Simulation summary

| Crystal | Space group | Functional | Energy to lift an f electron into the empty bands, in the Hubbard-I limit [eV] |
|---|---|---|---|
| EuPdAs | P63/mmc | DFT-PBEsol | 0.3 |
| double perovskite Ba$_2$O$_6$PrTa | No. 12 | DFT-PBEsol | 4.4 |
| CInSm$_3$ | No. 221 | DFT-PBEsol | 5.1 |
| glaserite-type K$_3$O$_8$V$_2$Yb | - | DFT-PBEsol | 6.6 |
| Co$_2$Si$_7$U$_3$ | No. 65 | DFT-PBEsol | 3.2 |
| Ba$_2$BiEuO$_6$ | No. 148 | DFT-PBEsol | 6.3 |
| CeGeNNi | No. 129 | DFT-PBEsol | 1.8 |
| BEu$_3$O$_6$ | No. 36 | DFT-PBEsol | 7.7 |
| EuGeO$_6$Sb | No. 149 | DFT-PBEsol | 8.5 |
| SmPb2Sn | P4/mmm, #123 | DFT-PBEsol | 6.1 |
| UCoSi2 | Cmcm | DFT-PBEsol | 3.1 |
| EuLaO$_2$Se | No. 63 | DFT-PBEsol | 8.0 |